First-principles data

LAK ΔSCF on r2SCAN geometries predicts that a Mo atom (bonded to 2 O at 2.15 to 2.35 Å and 6 Mo at 2.65 to 3.08 Å; in the electrode's outer plane) in a stack of monoclinic HfO2(010) between Mo(110) electrodes (remark: atoms' shifts narrowly missed their lab check; one small model of the interface) has a Mo 3d5/2 XPS peak position in binding energy (EF = 0, calibrated to one measured peak) of 228.09 eV and a Mo 3d BE shift vs. the electrode-interior average of -0.09 eV.

RPBE ΔSCF on r2SCAN+rVV10 geometries gives a surface Mo atom (bonded to 10 Mo, and to C and Ga of the adsorbate; 0.1 Å above the adsorbate-free surface's top heavy atom; one of 2 alike) beside the adsorbed product of the step GaMe3 → GaMe2* + Me* on adsorbate-free Mo(110) (at a coverage of 0.89/nm²) (remark: its lab check passed, but had no case like this; the product may have lower forms) a BE(Mo 3d5/2) relative to the Fermi edge with single-line experimental calibration of 227.78 eV and a ΔBE(Mo 3d5/2) vs. the substrate peak of -0.12 eV.